Computed values

- fcc cobalt: GGA-PBEsol bulk modulus K 241 GPa; vs measured: bulk modulus = 187 GPa (fcc)
- monoclinic Pd$_5$NiGe$_4$ [Pm], +0.75% [100] uniaxial strain: GGA-PBEsol computed band-gap energy 0.00 eV